Simulation summary

HfZrTi2Se8 (P3m1), +2% biaxial strain parallel to (0001), zero out-of-plane strain by r²SCAN+D3(BJ) => mean NN distance 2.633 angstrom, smallest first-neighbour distance of titanium 2.594 angstrom, longest Ti–X distance (X = first-shell neighbor) 2.594 angstrom
WZrSi2 (Pmc21) by DFT-LDA => density of states N(E) averaged over approximately EF ± 0.2 eV 0.687 states/eV per atom
In2WO6 (P42/mnm), +2% biaxial strain parallel to (001) by PET-MAD-S 1.6 (machine-learned potential) (remark: without LO-TO splitting) => maximum zone-center phonon frequency (no LO-TO splitting) 823 1/cm
ordered MgS0.6Se0.4 (R3m) by MACE-MPA-0 (machine-learned potential) => lowest Γ-point phonon frequency excluding acoustic modes (imaginary reported as negative) 37.26 1/cm
β-Mn3Al9Si by GGA-PBE => lattice parameter along the a axis 7.476 angstrom, c-axis length 7.648 angstrom [measured: a = 7.513, c = 7.745 Å (β (hP26))]
cubic BaSnO3 (Pm-3m), -1% uniaxial strain along [001] by GLLB-SC => electron effective mass 0.23 m₀ [measured: BaSnO3 (cubic perovskite, Pm-3m): electron mass = 0.19 m_e (film, 1.6e+19 carriers per cm³, n-type doped)]
InGa4P4Sb (R3m), uniaxial strain ∥ [0001]: -1% by r²SCAN => strain energy Es 1.077 meV/atom, stress along the uniaxial loading direction (positive for tension) -1.458 GPa
Ba2H3NO6 (P-62m), uniaxial strain ∥ [0001]: +2% by PBE+D3(BJ) => electron effective mass 3.94 m₀